According to DFT (PBEsol), fcc Ir symmetric tilt Σ5 (310)/[001] GB with O solute (one solute atom per 0.94 nm²) (remark: only its sign in r2SCAN was checked against measurements) has a change in ideal work of separation per segregant atom, Rice-Wang thermodynamic model, segregant remaining at its as-fractured site (negative if embrittling) of -1.87 eV.
At the binary-encounter-Bethe (BEB) theory on Hartree-Fock orbitals with an ωB97M-V threshold level, gaseous SH(NEt2) (name: (diethylamido)hydridosulfur) (remark: not checked against measurements) shows a Maxwellian EII rate coefficient at kT_e = 2 eV of 4.7e-16 m³/s, a Maxwellian EII rate coefficient at kT_e = 3 eV of 3.5e-15 m³/s, a Maxwellian EII rate coefficient at kT_e = 5 eV of 2.2e-14 m³/s and a Maxwellian EII rate coefficient at kT_e = 10 eV of 1.1e-13 m³/s.
At the r²SCAN ΔSCF on HSE06 geometries level, an O atom (bonded to 1 Si at 1.72 Å and 2 Al at 1.83 to 1.85 Å; 4.2 Å from the defect's centre; 1.3 Å into the amorphous Al2O3 from the interface) at an O vacancy with added F (charge -1; 1.1 Å into the amorphous Al2O3 from the interface) in a stack of amorphous Al2O3 on amorphous SiO2 (remark: atoms' shifts narrowly missed their lab check; one small model of the interface; atoms move off their sites) shows an O 1s chemical shift from the average binding energy in the bulk-like region of the amorphous Al₂O₃ in the absence of the defect of -0.49 eV.
At the r²SCAN + transition-state theory level, a-In-Ga-O (In:Ga = 1:2) containing an H_i defect (180-atom sample no. 4) (remark: a learned potential made the glass; the activation energy is too high, to judge by measurements) shows an E_a(D) of the defect (q = +1, 100–400 °C) of 1.44 eV and a log₁₀(D₀ / cm² s⁻¹) for charge state +1, 100–400 °C of -1.9.
At the PBE0-D3(BJ)/SMD//B3LYP-D4 level, the wet-etch step in which aqueous OH⁻ breaks the Si-O bond of the SiO₂ cluster model Si(OH)₂F-OSiH₃ (no further explicit waters, etchant at 1 mol/L, associative path) (remark: this method missed its lab check; the change with temperature is unreliable; with so few waters the separated reactants lie too high, so the etchant seems too reactive) shows a per-bond log10 TST rate (rate in s⁻¹) for 1 M etchant at T = 80 °C of 4.1.
At the r²SCAN+rVV10 level, the reaction HF(g) → F(surface) + 1/2 H2(g) on F-covered RuAl(110) at a coverage of 12.0 F atoms/nm², starting from the clean surface (1.00 nm² cell) (remark: this method missed its lab check; a rebuilt layer, which a real surface needn't reach; r2SCAN+rVV10's magnetism here may be an artefact) shows a mean reaction energy between zero coverage and this coverage of -1.50 eV.
According to PBEsol on HSE06 geometries, the (Hᵢ + Hᵢ) complex in MgO (charge -1, spin 1/2, about D2h symmetry, nucleus: Mg with 2 H at 1.76 Å and 4 O at 2.03 to 2.14 Å, 1.76 Å from the atom with the most spin, mean of 2 alike) (remark: this charge is never the stable one; the sign means little, as η is near 1) has a ²⁵Mg quadrupolar coupling constant C_Q of -5.00 MHz.
According to r2SCAN meta-GGA, an Y_Si center in zincblende GeSi has a Bader charge on Y for defect charge state q = +1 of 1.61 e, a Bader charge on Y for defect charge state q = 0 of 1.65 e and a Bader charge on Y for defect charge state q = -1 of 1.68 e.
According to rev-vdW-DF2 on r²SCAN+rVV10 geometries, one CH₄ molecule on free-standing nanoporous monolayer h-BN (one six-atom ring removed, 6 rim atoms each terminated by one H) (remark: r2SCAN+rVV10 missed its lab check on the few such cases measured; partly strain, at r2SCAN+rVV10's lattice constant) has a relative energy of the membrane-crossing TS (free gas + sheet = 0) of 1.86 eV and a barrier to pass through the sheet from its deepest physisorption well of 1.98 eV.
According to PBEsol + Landauer transport, the fcc Ir(111)/rocksalt ZrN(001)/fcc Ir(111) heterostructure with a ZrN thickness of 4 atomic planes (listed from the bottom up, matched at 5:3:5 surface cells, strained by up to 1.8%, each crystal's close-packed rows turned from the last one's by 14° then 14°, the two leads aligned) (remark: the same calculation in r2SCAN missed its lab check on sharp joins of pure metals; an idealized interface) has a RA of 17.9 fΩ m², a mean reflection coefficient for electrons of 97.2 % and a Landauer conductance divided by cross-sectional area of 0.05419 ×10¹⁵ S/m².
At the r²SCAN+rVV10 level, SiCl₄ on the α-cristobalite SiO₂(101) facet with 4.9 Cl atoms per nm² (coverage 0.61 per nm², intact) shows a deformation energy of the surface of 0.02 eV, an adsorbate deformation energy of 0.00 eV, an interaction term of the adsorption energy, with adsorbate and surface in their deformed geometries of -0.34 eV, a nonlocal dispersion contribution to the adsorption energy of -0.29 eV, a change in vibrational zero-point energy (ZPE) due to adsorption of 0.01 eV and a highest-frequency harmonic mode of the adsorbate of 613 cm⁻¹.
At the DD-PBE0 on HSE06 geometries level, interstitial N in InGaZnO4 (P2/m) (Ga and Zn ordered in rows, charge +2, spin 1/2, about Cs symmetry, nucleus: In with 6 O at 2.10 to 2.39 Å, 3.07 Å from the atom with the most spin, mean of 2 alike) shows a spin-up minus spin-down electron count in the atom's Voronoi cell of 0.004 electrons.
According to r²SCAN+rVV10, ZrO₂ in the tetragonal P42/nmc structure with Ba replacing 3.12% of the cations, charge-balanced by vacancies on 1.56% of the O sites (clamped to the polar phase's (001) plane at +1% biaxial strain, in its own lowest orientation, one quasi-random Zr31BaO63 cell) (remark: not checked against measurements; the tetragonal cell is distorted, and is tetragonal only on average) has a theoretical band gap E_g (counting any defect levels) of 4.43 eV.
According to rev-vdW-DF2, MoO₂(HCl)(NH₂)Cl adsorbed on the Mo/N-terminated (001) surface of β-Mo₂N (remark: some starts fell apart, so it may be short-lived) has a shortest adsorbate-surface Mo-Mo bond length of 2.68 Å, a nearest surface Mo distance from adsorbate Cl of 2.47 Å, a nearest surface Mo distance from adsorbate N of 2.14 Å, a nearest surface Mo distance from adsorbate O of 1.97 Å, a longest molybdenum-chlorine bond length in the adsorbate of 2.91 Å and an intra-adsorbate Cl–H bond length of 1.32 Å.
At the HSE06 hybrid DFT level, amorphous indium gallium zinc oxide (In:Ga:Zn = 3:1:2 in atomic ratio) with interstitial oxygen (remark: a learned potential made the glass; not checked against measurements, and a related check on crystals missed) shows a site-to-site standard deviation of the 0/-2 thermodynamic transition level of 0.16 eV and a site-to-site spread (1σ) in the (0/-2) defect level position above E_v of 0.16 eV.
At the HSE06 hybrid DFT level, wurtzite Al0.67Sc0.33N with P on 2.08% of the anion sites (stress-free, one quasi-random Al32Sc16PN47 cell) shows a basal-plane static dielectric constant at fixed strain of 9.44 and a static dielectric constant parallel to c at constant strain, ε_∥^S of 13.26.
At the CCSD(T)//ωB97X-D3(BJ) level, the gas-phase dissociative ionization e⁻ + GaHEt → GaH + C2H5⁺ + 2 e⁻ (remark: not checked against measurements) shows a 0 K thermochemical threshold energy of 9.33 eV.
According to RPBE on rescaled rev-vdW-DF2 geometries, one Mo atom replacing one Si atom 2.5 Å under the Si-terminated (112) face of WSi₂ in its tetragonal form (remark: the same calculation in rev-vdW-DF2 missed its lab check on pure metals) has an E_f(Mo_Si) with respect to solid Mo and Si of 1.74 eV and an energy change on moving the impurity to this site from an equivalent site 4.4 Å below the surface of -0.26 eV.
According to transition-state theory on r²SCAN+rVV10 (no better than guessing on published processes), the initial uptake of Mo(CO)6 after the inhibitor C6H6 (100 Pa; a layer with a one-molecule gap in each cell wherever it stays) on bare Mo(110) versus amorphous Si3N4 with 4.3 NH2 and 4.3 NH per nm² (precursor at 10 Pa) (remark: this method missed its lab check on sticking probabilities; first steps on ideal surfaces, not a film's selectivity; one patch of a glass that a learned potential made; the slab has a lower form; this approach missed its lab check on selectivity; uptake on Mo(110) may be too high) has an orders of magnitude by which uptake on Mo(110) is faster than on Si₃N₄ at 150 °C of 11.8, an orders of magnitude by which uptake on Mo(110) is faster than on Si₃N₄ at 250 °C of 10.3 and an orders of magnitude by which uptake on Mo(110) is faster than on Si₃N₄ at 350 °C of 9.3.
At the harmonic transition-state theory on optB88-vdW//rev-vdW-DF2 level, the reaction CHCH₂OH* + O* → CCH₂OH* + OH* on the Ru(0001) surface (remark: the same calculation in rev-vdW-DF2 missed its lab check on barriers) shows a log10 k_fwd (s⁻¹ per site, unit coverages) at 200 °C of -1.9, a log10 k_fwd (s⁻¹ per site, unit coverages) at 300 °C of 0.8, a log10 k_fwd (s⁻¹ per site, unit coverages) at 400 °C of 2.8 and a log10 of the reverse rate coefficient in s⁻¹ per surface site at 300 °C, for unit coverages of the reacting species of 2.7.
At the r²SCAN+rVV10 level, an m-HfO₂ (010) slab in vacuum (P21/c, 6 cation layers) (with 2 HCl taken up on each face per 26 Å² cell) (remark: not checked against measurements; sensitive to the arrangement of H; the k-mesh can miss a band edge) shows an E_ea relative to the bulk conduction-band edge (mean of both sides) of 3.89 eV.
At the DFT-LDA level, a (110)-oriented SrTiO₃/BaTiO₃ perovskite superlattice (3 and 1 cation planes in turn, stress-free, space group Pm, pseudocubic axes a ≤ b) (remark: not checked against measurements; functionals disagree on how polar it is; the cell is polar, so this may be a frozen ferroelectric's response; omits the quantum motion that keeps real SrTiO3 non-polar) shows an ionic polarization calculated from formal charges of 7.3 μC/cm².
At the ωB97M-V//ωB97X-D3(BJ) level, the gas-phase dissociative electron attachment e⁻ + Nb(NMe2)3 → Nb(NMe2)2 + NMe2⁻ (remark: not checked against measurements) shows a 0 K thermochemical threshold energy of 2.91 eV.
According to r²SCAN+rVV10//rev-vdW-DF2, the surface reaction RuH₂* + H* → RuH* + H₂* on the Ru/Si-terminated (110) surface of CsCl-type RuSi (remark: this method puts whole depositions too far uphill) has an energy change of the surface reaction, each species adsorbed on its own of 0.51 eV.